compound & symmetry & system & functional & result \\
\hline
ScBi$_2$BO$_6$ & R3 & - & PBE & formation energy per atom -2.0 eV per atom \\
tetragonal zircon BiVO4 & I41/amd & -2.4% biaxial strain in the (001) plane & PBE & ε$_⊥$ (normal to the (001) plane) 1.686 % \\